| Crystal | Symmetry | Theory | Remark | Magnetic moment [μB per atom] |
|---|---|---|---|---|
| La6As2PF6 | No. 162 | r2SCAN | - | 0.00 |
| Ir18TaTi17 | No. 123 | r2SCAN | the magnetic order is undecided | 0.00 |
| InZnCd2MgLiS6 | No. 10 | r2SCAN+rVV10 | - | 0.00 |
| CuLiCs2Te2 | No. 115 | HSE06+D3 | - | 0.00 |
| Al2Re | No. 71 | r2SCAN | - | 0.00 |
| Zr5Ir3Au7 | I4mm | r2SCAN | - | 0.00 |
| Sn2Ga3Hf10C6 | No. 187 | r2SCAN | - | 0.00 |
| Pb2Hf5H4 | No. 139 | r2SCAN | - | 0.00 |
| In2K4O5 | No. 14 | r2SCAN | - | 0.00 |
| rock-salt LaS | No. 225 | r2SCAN | - | 0.00 |
| HgPd3 | No. 139 | r2SCAN | - | 0.00 |
| Na7O6P | No. 33 | r2SCAN | - | 0.00 |
| WZr6EuO16 | No. 119 | r2SCAN | the magnetic order is undecided | 0.24 |
| NiRu2Os7Cu6Zn2H2 | P3m1 | r2SCAN | - | 0.00 |
| Pa2ThTe9 | No. 2 | optB86b-vdW | - | 0.00 |
| ZrInCuSeS2 | No. 63 | r2SCAN | - | 0.00 |